Calculated properties

Mg2In3MnS8 [R-3m] (at 1 GPa) was studied in HLE17, where its DOS near E_F (about ±0.4 eV) equals 0.162 states/eV per atom, its spin polarization ratio near the Fermi energy equals 95.03 % and its maximum site-projected spin moment equals 4.219 μ_B.
Mo3TiSe4Te4 [Pm] was studied in r2SCAN+rVV10, where its DOS near E_F (about ±0.4 eV) equals 0.355 states/eV per atom.
Within DFT (r2SCAN), CoNiSi4 [Pmmn] (+1.5% biaxial strain parallel to (100)) is found to have a DOS near E_F (about ±0.4 eV) of 0.186 states/eV per atom, an energy relative to the unstrained structure of 5.485 meV atom⁻¹ and a mean in-plane stress σ_∥ (positive = tensile) of 4.731 GPa.
Within DFT (PBEsol), Sn3Si3C4Ge2 [Cm] (+0.8% biaxial strain parallel to (001)) is found to have a DOS near E_F (about ±0.4 eV) of 0.180 states/eV per atom, an energy relative to the unstrained structure of 1.246 meV atom⁻¹ and a mean in-plane stress σ_∥ (positive = tensile) of 1.558 GPa.
ZrPt2In [Fm-3m] was studied in hybrid DFT (HSE06), where its DOS near E_F (about ±0.4 eV) equals 0.468 states/eV per atom.
Within DFT (r2SCAN), Hf5Al4 [P63/mcm] is found to have a DOS near E_F (about ±0.4 eV) of 0.737 states/eV per atom.
NbWFe2Co8 [P-4m2] (+2.25% (100) biaxial strain, out-of-plane dimension fixed) was studied in DFT (r2SCAN), where its DOS near E_F (about ±0.4 eV) equals 1.073 states/eV per atom, its spin polarization ratio near the Fermi energy equals -49.95 % and its maximum site-projected spin moment equals 2.997 μ_B.
Within rVV10, HfVSn2S8 [P3m1] (ferromagnetic configuration) is found to have a DOS near E_F (about ±0.4 eV) of 0.269 states/eV per atom, a spin polarization ratio near the Fermi energy of 79.10 % and a maximum site-projected spin moment of 1.216 μ_B.